Computed values

formula	symmetry	method	net magnetic moment [μB/atom]
CoNiO<sub>3</sub>	No. 148	r²SCAN	0.20
GaAg<sub>2</sub>Te<sub>3</sub>	No. 9	r²SCAN	0.00
PdLu<sub>3</sub>	No. 62	r²SCAN	0.14
Fe31Pd32Si	I4/mmm	r²SCAN	1.70
zinc silicon nitride	No. 26	HSE06	0.00
strontium orthotellurate	No. 148	r²SCAN	0.00
Zn2SeS	P-4m2	r²SCAN+rVV10	0.00
orthorhombic lutetium manganite	-	r²SCAN+U	0.80